{"formula": "IGZO", "sg": "P2/m, No. 10", "case": "nitrogen incorporated on the oxygen sublattice, Ga and Zn ordered in rows, charge +1, spin 1, on the O site with 2 Ga and 2 Zn at a mean 1.99 Å, about Cs symmetry, nucleus: In with 6 O at 2.15 to 2.25 Å, 3.12 Å from the atom with the most spin", "xc": "DD-PBE0 on HSE06 geometries", "remark": "this charge is never the stable one; the isotropic part lacks core polarization", "¹¹⁵In isotropic hyperfine constant [MHz]": -23.0, "anisotropic ¹¹⁵In hyperfine interaction constant b (A∥ = a + 2b) [MHz]": -0.16}
{"formula": "diamond cubic Si", "sg": "Fd-3m", "case": "In on Si's site next to interstitial Si, charge 0, spin 1/2, about Cs symmetry, nucleus: In with 5 Si at 2.44 to 2.79 Å, part of the defect, 2.52 Å from the atom with the most spin", "xc": "DD-PBE0 on HSE06 geometries", "remark": "probably depends on the cell's size; the isotropic part lacks core polarization", "¹¹⁵In isotropic hyperfine constant [MHz]": 30.1, "anisotropic ¹¹⁵In hyperfine interaction constant b (A∥ = a + 2b) [MHz]": 15.1}
{"formula": "bixbyite indium oxide", "case": "pair made of an indium vacancy defect and hydrogen at an interstitial site, charge -1, spin 1/2, on the In site with 6 O at a mean 2.19 Å, about C1 symmetry, nucleus: In with 6 O at 2.09 to 2.21 Å, 2.18 Å from the atom with the most spin", "xc": "DD-PBE0 on HSE06 geometries", "remark": "this charge is never the stable one; the isotropic part lacks core polarization", "¹¹⁵In isotropic hyperfine constant [MHz]": -102, "anisotropic ¹¹⁵In hyperfine interaction constant b (A∥ = a + 2b) [MHz]": -2.99}
{"formula": "monoclinic hafnium oxide", "case": "indium incorporated on the hafnium sublattice, charge 0, spin 1/2, about C1 symmetry, nucleus: In with 7 O at 2.09 to 2.49 Å, part of the defect, 2.49 Å from the atom with the most spin", "xc": "DD-PBE0 on HSE06 geometries", "remark": "a lower, rearranged state exists; the isotropic part lacks core polarization", "¹¹⁵In isotropic hyperfine constant [MHz]": -126, "anisotropic ¹¹⁵In hyperfine interaction constant b (A∥ = a + 2b) [MHz]": 2.81}